First-principles data

AuZr$_{2}$B$_{2}$(110) surface in No. 65, 12.2 Å film; optB88-vdW (remark: doubtful: it includes the strain energy of another functional's geometry); surface energy per unit area 2.60 J m-2
K4ZnSb2 in No. 166, (11-20) surface plane, 5.9 Å film; r2SCAN+rVV10; ionisation energy 2.26 eV
AgRbH$_{2}$Br$_{4}$(010) surface in No. 23, 12.1 Å film; TPSS; calculated bandgap energy 3.39 eV
aluminum(10-11) surface in No. 166, 12.2 Å film; SCAN+rVV10; N(E) within ~0.2 eV of E$_{F}$ 0.419 states/eV per atom
Pd$_{3}$CoSe$_{6}$ in No. 148; r2SCAN+rVV10; formation energy from the elements -0.31 eV/atom
tetragonal Mg8CuAuO10 in No. 83; MACE-MPA-0 (machine-learned potential); formation energy from the elements -2.23 eV/atom
GaO in P41212, (001) surface, 13.5 Å film; vdW-DF; work function Φ 5.28 eV
Zn$_{2}$GeSi$_{2}$O$_{8}$ in No. 12; PBEsol; CBM effective mass 0.36 mₑ
Al$_{2}$Cu$_{2}$Co(110) surface in No. 107, 6.3 Å film; HISS (remark: doubtful); work function Φ 4.67 eV
Ir$_{2}$Cr(001) surface in No. 63, 8.5 Å film; r2SCAN; work function Φ 5.24 eV
MgCaGe in No. 62, phosphorus replacing germanium, 1 in 8; r2SCAN+SOC (remark: doubtful: it includes the strain energy of another functional's geometry); ΔE$_{sub}$ -0.56 eV
HfZrAs2S2 in Imm2, (100) surface, 7.1 Å film; r2SCAN+SOC; calculated bandgap energy 0.00 eV
NbYN$_{2}$(100) surface in No. 62, 8.4 Å film; SevenNet-0 (machine-learned potential); surface energy per unit area 1.84 J m-2
AgCuTl2Cl6 in I4/mmm, (100) surface, 6.9 Å film; HSE06; calculated bandgap energy 0.99 eV
AlIn$_{4}$P$_{5}$ in No. 119; LDA; CBM effective mass 0.09 mₑ
Sn$_{2}$Co$_{4}$YGe$_{4}$(100) surface in No. 121, 9.8 Å film; HSE12s (remark: doubtful: it includes the strain energy of another functional's geometry); surface energy per unit area 1.61 J m-2
TaTi$_{2}$Ge$_{2}$ in No. 127; optB88-vdW; cell volume per atom 16.4 Å^3/atom
Fe$_{2}$Sr$_{2}$LiN$_{3}$ in No. 15, neutral antisite iron on the strontium sublattice, 32-atom cell; HSE06; N(E) within ~0.4 eV of E$_{F}$ 0.011 states/eV per atom; total spin magnetic moment of the cell 4 μB; maximum local spin moment 3.148 μB
CoAsO$_{4}$(110) surface in No. 74, 8.0 Å film; LDA; calculated bandgap energy 0.55 eV
ZrCuSn in P63mc, (11-20) surface, 4.4 Å film; r2SCAN; work function Φ 4.24 eV
beta-strontium orthosilicate in No. 14, germanium replacing oxygen (site 3 of 4), 1 in 16; MACE-MPA-0 (machine-learned potential); ΔE$_{sub}$ 8.26 eV
ZnRb$_{2}$GeSe$_{4}$ in No. 121, phosphorus replacing selenium, 1 in 16; PBEsol; total spin magnetic moment of the cell 1 μB; maximum local spin moment 0.381 μB
ZnPd$_{9}$Zr$_{2}$ in No. 123, lithium replacing palladium (site 4 of 4), 1 in 36; MACE-MPA-0 (machine-learned potential); ΔE$_{sub}$ 0.16 eV
CaCsSbCl$_{6}$ in No. 149; PBEsol; cell volume per atom 35.8 Å^3/atom
Hg$_{2}$MgS$_{3}$ in No. 44, gallium replacing mercury, 1 in 10; HSE06 (remark: doubtful: it includes the strain energy of another functional's geometry); ΔE$_{sub}$ -0.32 eV
ZrY$_{2}$CaAs$_{4}$ in No. 10, barium replacing calcium, 1 in 4; MACE-MPA-0 (machine-learned potential); ΔE$_{sub}$ 1.33 eV
Ag$_{4}$Pd$_{5}$Mg(110) surface in No. 123, 4.5 Å film; r2SCAN+SOC; work function Φ 4.70 eV
Ni$_{5}$Ge(110) surface in No. 67, 8.1 Å film; r2SCAN; average nearest-neighbour interatomic distance 2.445 angstrom; height difference between the highest and lowest nuclei in the film 6.204 angstrom; smallest interatomic separation 2.422 angstrom
PtTe in No. 166, selenium replacing platinum, 1 in 14; r2SCAN; N(E) within ~0.4 eV of E$_{F}$ 0.443 states/eV per atom
HfSeTe in P21/m, sheet, 2 layers; HSEsol; calculated bandgap energy 0.35 eV
YScVAsO8 in I-4m2; mBEEF; CBM effective mass 2.46 mₑ
RhCrHf$_{2}$ in No. 123, neutral hafnium vacancy, 32-atom cell, from the pure elements; r2SCAN; formation enthalpy 3.16 eV